The reaction O-H* + SiMe2(NMe2)2 → O-SiMe(NMe2)2* + CH4 (first ligand exchange) on amorphous SiO2 with 4.1 OH per nm² (1.45 nm² cell) was studied in r²SCAN+rVV10 (remark: one patch of a glass that a learned potential made), where its product-state bond length of the newly formed Si–O bond equals 1.64 Å.

The reaction O-H* + SiMe3(NMe2) → O-SiMe3* + HNMe2 (first ligand exchange) on TiN(111), with a full layer of O in the places of the next N, and H on one O in three (cell cross-section 0.93 nm² parallel to the surface) was studied in r²SCAN+rVV10, where its product-state bond length of the newly formed Si–O bond equals 1.70 Å.

Within r²SCAN+rVV10, the reaction O-H* + SiH3(nBu) → O-SiH2(nBu)* + H2 (SiH3(nBu) = butylsilane) on amorphous Al₂O₃ surface bearing 7.2 OH groups per nm² (cell footprint 1.11 nm²) (remark: one patch of a glass that a learned potential made; the slab has a lower form) is found to have a bond distance of the new Si-O bond in the final state of 1.66 Å.

Within r²SCAN+rVV10, the reaction SiMe2(NMe2)2 → SiMe2(NMe2)* + NMe2* (SiMe2(NMe2)2 = bis(dimethylamino)dimethylsilane) on amorphous WO₃ with an OH density of 4.1 nm⁻², as a model of native W oxide (cell footprint 1.46 nm²) (remark: one patch of a glass that a learned potential made) is found to have a bond distance of the new Si-O bond in the final state of 1.65 Å and a bond distance of the new N-W bond in the final state of 1.98 Å.

Within r²SCAN+rVV10, the etch step (*Ge)(*GeH)(*Si)Si(OH) + H2O(g) → (*GeH)(*Si)Si(OH)2 + *GeH (H2O breaking the Si-Ge back bond) on (100) surface of Si₀.₅Ge₀.₅ whose dimers each carry OH on silicon and H on germanium, on alternate sides of the row (silicon atom with starting bonds of 1.66 Å to oxygen, 2.36 Å to silicon and 2.39 and 2.47 Å to germanium, losing the 2.39 Å bond, 1.22 nm² simulation cell) (remark: one random arrangement of the alloy) is found to have a r(Si–O) (newly formed bond, product) of 1.65 Å and a r(Ge–H) (newly formed bond, product) of 1.53 Å.

Within r²SCAN+rVV10, the reaction O-H* + SiMe(NMe2)3 → O-SiMe(NMe2)2* + HNMe2 (SiMe(NMe2)3 = tris(dimethylamino)(methyl)silane) on amorphous HfO₂ surface bearing 6.7 OH groups per nm² (cell footprint 1.19 nm²) (remark: one patch of a glass that a learned potential made) is found to have a bond distance of the new Si-O bond in the final state of 1.66 Å.

The reaction O-H* + SiH2(NEt2)2 → O-SiH2(NEt2)* + HNEt2 (first ligand exchange) on Ge(100)-(2×1) with OH-Ge-Ge-H dimers, all oriented the same way along the row (cell cross-section 1.28 nm² parallel to the surface) was studied in r²SCAN+rVV10, where its product-state bond length of the newly formed Si–O bond equals 1.65 Å.

Within r²SCAN+rVV10, the etch step (*N)2(*NH)Si(OH) + H2O(g) → (*N)2Si(OH)2···*NH2 (H2O adding across the Si-N back bond (to *NH), with a neighbouring group of the surface as the proton's relay) on β-Si3N4(0001) with 6.0 NH2 and 6.0 NH per nm² (1.50 nm² cell) is found to have a r(Si–O) (newly formed bond, product) of 1.76 Å, a length of the new N-H bond in the product (shorter of two) of 1.02 Å and a length of the new N-H bond in the product (longer of two) of 1.03 Å.

The etch step (*Si)2(*SiH)SiH + H2O(g) + H2O(g) → (*Si)2(*SiH)Si(OH) + H2(g) + H2O(g) (H2O replacing H, with a second H2O as the proton's relay) on Si(100)-(2×1):H with one H on each dimer atom (simulation cell with a 1.18 nm² cross-section parallel to the surface) was studied in r²SCAN+rVV10, where its length of the Si–O bond formed in the reaction, in the product geometry equals 1.66 Å.

The reaction O-H* + SiMe3(NMe2) → O-SiMe3* + HNMe2 (SiMe3(NMe2) = (dimethylamino)trimethylsilane) on GaN(0001), with OH on three in four of the top Ga atoms and H2O on the rest (1.05 nm² cell) was studied in r²SCAN+rVV10 (remark: the polar slab has an unscreened field; the slab has a lower form), where its bond distance of the new Si-O bond in the final state equals 1.64 Å.

Within r²SCAN+rVV10, the reaction O-H* + SiH3(NiPr2) → O-SiH3* + HNiPr2 (first ligand exchange) on amorphous InGaZnO₄ with 6.9 OH groups per square nanometer (cell cross-section 1.16 nm² parallel to the surface) (remark: one patch of a glass that a learned potential made) is found to have a product-state bond length of the newly formed Si–O bond of 1.66 Å.

Within r²SCAN+rVV10, the etch step (*C)3Si(OH) + H2O(g) + H2O(g) → (*C)2Si(OH)2 + *CH + H2O(g) (H2O breaking the Si-C back bond, with a second H2O as the proton's relay) on OH-covered 4H-SiC(0001) (one OH on each outermost Si) (computational cell spanning 0.98 nm² in the surface plane) (remark: on the hexagonally stacked one of this polytype's two terraces) is found to have a r(Si–O) (newly formed bond, product) of 1.67 Å and a r(C–H) (newly formed bond, product) of 1.08 Å.